With mTASK, we obtain for B2 PdIn ((111)-plane biaxial strain: -1.5%) a DOS within ~0.2 eV of E_F of 0.288 states/eV per atom and an average Fermi velocity of 12.08 10⁵ m/s.